According to PBEsol on r²SCAN+rVV10 geometries, a free-standing (001) film of 6 cation layers cut from antipolar orthorhombic (Pbca) HfO2 (indexed on a 10.0 × 5.2 × 5.0 Å cell, bare, doped with 1 Ti for Hf per 52 Å² cell, dopants in the second cation layer) (remark: not checked against measurements) has a solution energy relative to rutile TiO2 and monoclinic HfO2 of 0.254 eV per Ti and a ΔE_vac(doped) − ΔE_vac(undoped) with ΔE_vac taken as dopant-side face minus far face of -0.19 eV.